Calculated properties

SiH4 adsorbed on amorphous Si2N2O functionalized with NH2 at 1.7/nm², OH at 3.4/nm² and NH at 3.4/nm² (surface cell area 1.18 nm²) was studied in r²SCAN+rVV10 (remark: one patch of a glass that a learned potential made; the slab has a lower form), where its change in the cell's dipole moment on adsorption (positive if its positive end points outward) equals -0.02 e Å, its zero-point correction to the adsorption energy equals 0.05 eV and its harmonic entropy of adsorption (250 °C, 1 bar) equals -113 J/(mol K).

Within PBE0-D3(BJ), the gas-phase reaction Cu(iPr-amd) → Cu + iPr-amd (iPr-amd: N,N'-diisopropylacetamidinato) is found to have a shortest Cu-N distance to the leaving ligand in the reactant of 1.995 Å, a longest Cu-N distance to the leaving ligand in the reactant of 2.003 Å, a total Wiberg-Mayer bond order to the leaving ligand of 0.69, a Bader charge on the leaving ligand in the reactant of -0.56 e and an electronic dissociation energy to unrelaxed fragments of 280 kJ/mol.

cyclo-C(CH2CH3)CH2CH2CHCHCH_ads at the Ru(0001) surface was studied in RPBE//rev-vdW-DF2 (remark: the same calculation in rev-vdW-DF2 missed its lab check), where its adsorption energy (negative if bound) equals -0.40 eV and its formation energy (against CH4(g) and H2(g)) equals 8.29 eV.

Within transition-state theory on rev-vdW-DF2//r²SCAN+rVV10, the reaction [CH3O3S]* + Mo(CO)6 → [CH3O3S]Mo(CO)5* + CO at a full inhibitor layer of methanesulfonic acid (bound by MeSO3H → CH3SO3* + ½ H2; 6.1 per nm²) on bare W(110) surface (1.48 nm² slab cell, gas phase at 10 Pa) (remark: not checked against measurements; with estimated vibrations) is found to have a Arrhenius activation energy of the reaction from the adsorbed state (250 °C) of 1.21 eV, a log10 of the rate constant of the reaction from the adsorbed state in s⁻¹ (250 °C) of -1.7, a log10 of the reverse rate constant in s⁻¹ (250 °C) of 8.7 and a log10 of the reaction probability per collision (250 °C) of -16.4.

Within HISS, interstitial H in amorphous In-Zn oxide (In:Zn = 1:2) (Fermi level at the conduction band minimum, against ½H2) (remark: a learned potential made the glass; not checked against measurements; some of its traps are shallow in r2SCAN, and may ionise in a larger cell) is found to have a standard deviation over sites of the formation energy (charge -1) of 0.46 eV and a standard deviation over sites of the formation energy (charge -1, counting only the hydride at -1) of 0.41 eV.

Within r²SCAN-D4//ωB97X-D3(BJ), the gas-phase dissociative electron attachment e⁻ + InMeCl2 → InMeCl⁻ + Cl (remark: not checked against measurements) is found to have a thermochemical threshold energy at 0 K of 1.89 eV.

Pt2 cluster on freestanding monolayer MoS2 with one in 16 top S atoms missing (lowest-energy geometry found, no chemical reaction with the support) was studied in DFT (PBEsol) (remark: the same calculation in r2SCAN+rVV10 missed its lab check; each separated part has a vacancy of its own; a much lower form may have been missed; the flat form isn't level), where its binding energy per atom against isolated adatoms (positive if bound) equals -1.17 eV and its energy to detach one atom as an isolated adatom equals -2.34 eV.

Within ωB97M-V//ωB97X-D3(BJ), gaseous Pt(O2CH) (name: (formato)platinum) (remark: spin-contaminated; lacks the spin-orbit correction) is found to have a Pt 5d share of the orbital emptied by vertical ionization of 68 %, a O 2p share of the orbital emptied by vertical ionization of 27 % and a root-mean-square radius of the orbital emptied by vertical ionization of 1.4 Å.